Pt4Co (space group #12); PBEsol+DMFT; largest persistent d-electron local moment in the paramagnet 1.657 μB; max. d-shell μ_inst 1.925 μB
ordered In0.25Al0.375Ga0.375Te0.5S0.5 (space group #8); rVV10; ΔH_f -0.51 eV/atom
YScSb (space group P4/nmm); MACE-MPA-0 (machine-learned potential); V/N 25.9 Å³/atom
Ti4CO5(100) (space group #12), film 12.2 angstroms in thickness; LDA+U; theoretical bandgap 0.00 eV
Ba4As (space group #87), neutral As vacancy (V(As)), 25 atoms per supercell; r2SCAN meta-GGA; mean density of states in a window of roughly ±0.4 eV centred on E_F 1.052 states/eV per atom
zinc-blende ZnSe (space group F-43m), Ni substituting for Zn, 12.5% Ni; r2SCAN meta-GGA; total spin moment per cell 2 μB; maximum site-projected spin moment 1.315 μB
ordered InP0.25As0.25Sb0.5 (space group #38); DFT (PBEsol); modulus of rigidity (Hill average) 22.94 GPa; modulus of elasticity (Hill average) 59.71 GPa; polycrystalline Poisson's ratio ν (Hill average) 0.301; Vickers hardness predicted by an empirical model 3.464 GPa; longitudinal sound velocity v_l (polycrystalline) 3.834 km s⁻¹; polycrystalline shear wave velocity 2.044 km s⁻¹
ordered In0.5Ga0.5Se0.75S0.25 (space group #42); HSE06 hybrid DFT (remark: doubtful: it includes the strain energy of another functional's geometry); ΔH_mix relative to InGaSe2 (I4/mcm) and InGaS2 (I4/mcm) 1.410 meV/atom